Within HSE06 + spin-orbit coupling, n-type carriers in vacancy-ordered double perovskite Cl$_{6}$Cs$_{2}$Te (Fm$\bar{3}$m) is found to have a Seebeck coefficient S at T = 900 K and doping concentration 1e+18 cm⁻³ of -714 μV/K, a Seebeck coefficient S at T = 900 K and doping concentration 1e+19 cm⁻³ of -516 μV/K, a Seebeck coefficient S at T = 900 K and doping concentration 1e+20 cm⁻³ of -318 μV/K and a Seebeck coefficient S at T = 900 K and doping concentration 1e+21 cm⁻³ of -121 μV/K.